First-principles data

Task: estimate the PBE+D3(BJ) result for BiTaSe4 (space group P-6m2) (under -1.5% of biaxial strain in the (0001) plane).
Answer: lattice constant a 3.503 Å and unit cell dimension c 13.29 Å

Q: What does GGA-PBE give for Hf-site Nb (site 1 of 2) in ordered Zr0.25Hf0.75O2 (space group P-4m2, #115) (1 in 6)?
A: The lattice constant a is 4.012 Å, the unit cell dimension c is 10.57 Å, the mean dopant–neighbour distance over the 6 closest atoms is 2.066 Å and the change in cell volume per atom is -0.557 %.

Task: estimate the GGA-PBEsol result for scheelite-type KTcO4.
Answer: lattice constant a 5.654 Å, unit cell dimension c 12.59 Å, density 3.316 g/cm3, mean nearest-neighbour (NN) spacing 1.890 Å and K–neighbour distance averaged over the 8 closest atoms 2.813 Å
Experimentally, it has a = 5.654 Å (scheelite, X-ray diffraction).

Task: estimate the GGA-PBEsol result for C-site As in Si2CGe (space group P3m1, #156) (1 in 9).
Answer: lattice constant a 3.504 Å, unit cell dimension c 5.950 Å, mean dopant–neighbour distance over the 4 closest atoms 2.452 Å and change in cell volume per atom 4.782 %

Task: estimate the r²SCAN result for P-site S in B6P (space group R-3m, #166) (1 in 4).
Answer: lattice constant a 5.964 Å, unit cell dimension c 11.99 Å, mean dopant–neighbour distance over the 3 closest atoms 1.882 Å and change in cell volume per atom 0.883 %

Q: What does r²SCAN give for Ga3AlN3P (space group Cm, #8)?
A: The lattice constant a is 12.34 Å, the b is 3.333 Å, the unit cell dimension c is 5.764 Å, the density is 4.895 g/cm3, the mean nearest-neighbour (NN) spacing is 2.008 Å and the conventional unit cell angle β is 117.7 deg.

Q: What does GGA-PBEsol give for moissanite-6H (SiC)?
A: The lattice constant a is 3.085 Å and the unit cell dimension c is 15.14 Å.
Experiment gives it a = 3.073, c = 15.079 Å (6H).

Q: What does GGA-PBE give for N-site C (next to 6 W) in TaW2Mo2N5 (space group P-6m2, #187) (5% C)?
A: The lattice constant a is 2.894 Å, the unit cell dimension c is 14.36 Å, the mean dopant–neighbour distance over the 6 closest atoms is 2.193 Å and the change in cell volume per atom is 0.051 %.

Q: What does GGA-PBE give for InGaS3 (space group R32)?
A: The lattice constant a is 6.448 Å and the unit cell dimension c is 17.29 Å.

Task: estimate the r²SCAN result for Bi-site Ge in tetragonal scheelite BiVO4 (1 in 4).
Answer: lattice constant a 5.084 Å, unit cell dimension c 11.71 Å, mean dopant–neighbour distance over the 8 closest atoms 2.488 Å and change in cell volume per atom -0.710 %

Q: What does r²SCAN give for VHf2NbO8 (space group I-4, #82)?
A: The lattice constant a is 4.987 Å, the unit cell dimension c is 10.35 Å, the density is 8.112 g/cm3, the mean nearest-neighbour (NN) spacing is 1.952 Å and the Hf–neighbour distance averaged over the 8 closest atoms is 2.192 Å.

Task: estimate the GGA-PBE result for ZnGeCSe (space group R3m, #160).
Answer: lattice constant a 3.526 Å, unit cell dimension c 18.88 Å, density 5.610 g/cm3, mean nearest-neighbour (NN) spacing 2.139 Å and min. internuclear distance 2.028 Å